Computed values

Within PBE, Ti$_{4}$C$_{3}$N (R-3m) (+0.75% biaxial strain in the (0001) plane) is found to have a strain perpendicular to the (0001) plane of -0.358 %.
Within PBE+D3(BJ), WS2 (P63/mmc) (+2.4% biaxial strain in the (0001) plane) is found to have a strain perpendicular to the (0001) plane of -0.761 %.